Calculated properties

## As2Te3 (arsenic tritelluride) (#12), freestanding sheet, layer count 1
HSE06 hybrid DFT results
electron affinity: 4.0 eV

## ordered Ga0.5Al0.5N, (11-20) thin film, ~8 Å thick, outermost Al replaced by Y
PW91 results
electron affinity: 2.0 eV

## AlYO3 (#156), (11-20) slab, 9.9 Å thick layer
DFT-LDA results
electron affinity: 2.2 eV

## YScInN3 (#107), (110) slab, 7.0 Å thick layer
DFT (PBEsol) results
electron affinity: 2.9 eV

## 3R-MoS2 (R3m), sheet, 5 layers
DFT (PBEsol) results
remark: doubtful
electron affinity: 4.6 eV
experiment: MoS2 (P63/mmc): electron affinity = 4 eV

## Al3NAs2 (#119), (100) slab, 3.8 Å thick layer
revTPSS results
electron affinity: 3.8 eV

## MgS (P63mc), (10-10) surface, 6.9 Å film
DFT (PBEsol) results
electron affinity: 2.9 eV

## corundum-type indium(III) oxide (#167), (0001) slab, 4.8 Å thick layer
DFT-LDA results
electron affinity: 4.7 eV
experiment: In2O3 (Ia-3): electron affinity = 4.5 eV

## ilmenite-type ZnTiO3 (R-3), (0001) surface, 18.4 Å film
DFT (PBEsol) results
electron affinity: 3.3 eV

## β-gallium nitride, (110) slab, 6.4 Å thick layer
optB86b-vdW results
electron affinity: 4.4 eV
experiment: GaN (P63mc): electron affinity = 4.11 eV

## InGaSSe (#160), freestanding sheet, number of layers: 3
PBE0@PBE results
remark: doubtful
electron affinity: 3.5 eV

## Hg2Mg3S4Se (#160), (11-20) slab, 6.2 Å thick layer
RPBE results
electron affinity: 3.5 eV

## wurtzite boron phosphide (#186), (10-10) slab, 8.3 Å thick layer
rSCAN results
electron affinity: 4.5 eV

## SnPtS4 (#10), freestanding sheet, number of layers: 3
DFT-LDA results
electron affinity: 5.2 eV

## MgCdSSe (#156), (11-20) slab, 8.3 Å thick layer
r2SCAN meta-GGA results
electron affinity: 3.7 eV

## ordered Sc0.75Al0.25N (#12), (010) slab, 6.2 Å thick layer
DFT (PBE) results
electron affinity: 2.4 eV

## CaF2 (calcium fluoride), (111) thin film, ~13 Å thick, outermost F replaced by Br
DFT (PBE) results
electron affinity: 3.2 eV

## LaOBiSeS, freestanding sheet
HSEsol results
electron affinity: 4.4 eV

## Cd5SSe2Te2 (R3m), (11-20) surface, 8.9 Å film
DFT (PBEsol) results
electron affinity: 4.3 eV

## PbGeO2 (#7), freestanding sheet, layer count 1
DFT-LDA results
electron affinity: 2.5 eV

## CdV2O6 (cadmium metavanadate) (#12), (010) slab, 7.2 Å thick layer
DFT (PBEsol) results
electron affinity: 4.8 eV

## ordered Hf0.5Zr0.5O2 (#11), (010) slab, 3.6 Å thick layer
HSE06@PBE results
electron affinity: 1.8 eV

## rutile magnesium fluoride, (001) slab, 4.6 Å thick layer
r2SCAN meta-GGA results
electron affinity: 1.4 eV

## PbSnO2 (#99), freestanding sheet, layer count 1
rev-vdW-DF2 results
remark: doubtful
electron affinity: 3.4 eV

## orthorhombic indium monosulfide, (001) slab, 3.9 Å thick layer
DFT (PBE) results
electron affinity: 4.5 eV

## gamma-gallium selenide, freestanding sheet, number of layers: 3
r2SCAN meta-GGA results
electron affinity: 3.9 eV
experiment: GaSe (phase not stated): electron affinity = 3.35 eV

## ordered Hf0.5Zr0.5Se2 (#11), freestanding sheet, layer count 1
HSE03 results
electron affinity: 5.0 eV

## perovskite magnesium metagermanate, (100) slab, 5.1 Å thick layer
PBEsol+D3(BJ) results
electron affinity: 4.0 eV

## CuInSeS (#9), (010) slab, 11.9 Å thick layer
HSEsol results
electron affinity: 4.3 eV

## 4H-tin disulfide, freestanding sheet, layer count 1
rSCAN results
electron affinity: 5.2 eV
experiment: SnS2 (P-3m1): electron affinity = 4.16 eV (single crystal, 300 K, slight surface contamination, possible band bending, XPS and IPES)

## Pb2CdAs2 (#36), (100) slab, 9.0 Å thick layer
DFT (PBEsol) results
electron affinity: 3.9 eV

## SiSSe, freestanding sheet
DFT (PBE) results
remark: doubtful
electron affinity: 5.0 eV